First-principles data

diamond cubic Si (space group Fd-3m), interstitial Y, charge +1, spin 1, about C3v symmetry, nucleus: Si with 4 Si at 2.35 to 2.36 Å, 5.97 Å from the atom with the most spin, mean of 6 alike
functional: r2SCAN on HSE06 geometries
remark: the ground state is unsure; the isotropic part lacks core polarization
Fermi-contact hyperfine coupling a for silicon-29: -6.31 MHz
anisotropic ²⁹Si hyperfine constant b (A∥ = a + 2b): -0.35 MHz